DFT results

At the r²SCAN+rVV10 with HSE06 band edges level, Ibam Ba2ZnSb2(110) on I-42d CuGaSe2(101) shows a valence-band edge of Ba2ZnSb2 above that of CuGaSe2 of 1.45 eV and a conduction-band edge of Ba2ZnSb2 above that of CuGaSe2 of 0.699 eV. According to r²SCAN+rVV10 with HSE06 band edges, a film of distrontium silicide (010) on SiC2N4(111) has a valence-band edge of Sr2Si above that of SiC2N4 of 3.37 eV and a conduction-band edge of Sr2Si above that of SiC2N4 of -1.41 eV. At the r²SCAN+rVV10 with HSE06 band edges level, a film of cubic carbon(110) on rubidium iodate (11-20) shows a valence-band edge of C above that of RbIO3 of -0.131 eV and a conduction-band edge of C above that of RbIO3 of 1.59 eV. At the r²SCAN+rVV10 with HSE06 band edges level, a film of Sr2Sn(101) on Sr4As2O(001) shows a valence-band edge of Sr2Sn above that of Sr4As2O of 1.05 eV and a conduction-band edge of Sr2Sn above that of Sr4As2O of -0.166 eV. According to r²SCAN+rVV10 with HSE06 band edges, a film of lanthanum oxyselenide (01-11) on tetragonal barium titanate (100) has a valence-band edge of La2O2Se above that of BaTiO3 of 1.54 eV and a conduction-band edge of La2O2Se above that of BaTiO3 of 1.51 eV. According to r²SCAN+rVV10 with HSE06 band edges, a film of boron subarsenide (10-11) on YNiBi(110) has a valence-band edge of B6As above that of YNiBi of -2.45 eV and a conduction-band edge of B6As above that of YNiBi of 0.725 eV. At the r²SCAN+rVV10 with HSE06 band edges level, a film of trigonal lanthanum oxide (0001) on indium antimonide (100) shows a valence-band edge of La2O3 above that of InSb of -3.12 eV and a conduction-band edge of La2O3 above that of InSb of 2.07 eV. At the r²SCAN+rVV10 with HSE06 band edges level, a film of potassium azide (001) on cuprous oxide (110) shows a valence-band edge of KN3 above that of Cu2O of -2.52 eV and a conduction-band edge of KN3 above that of Cu2O of 1.05 eV. At the r²SCAN+rVV10 with HSE06 band edges level, a film of strontium sulfide (100) on YAG(100) shows a valence-band edge of SrS above that of Y3Al5O12 of 2.24 eV and a conduction-band edge of SrS above that of Y3Al5O12 of -0.590 eV. According to r²SCAN+rVV10 with HSE06 band edges, a film of strontium oxide (100) on potassium zinc fluoride (100) has a valence-band edge of SrO above that of KZnF3 of 1.53 eV and a conduction-band edge of SrO above that of KZnF3 of -0.0732 eV. At the r²SCAN+rVV10 with HSE06 band edges level, a film of sodium chloride (100) on orthorhombic strontium zirconate (001), coincidence cell 3 shows a valence-band edge of NaCl above that of SrZrO3 of -1.73 eV and a conduction-band edge of NaCl above that of SrZrO3 of -0.343 eV. According to r²SCAN+rVV10 with HSE06 band edges, a film of rubidium selenide (110) on beryllium telluride (110) has a valence-band edge of Rb2Se above that of BeTe of -1.41 eV and a conduction-band edge of Rb2Se above that of BeTe of -1.17 eV.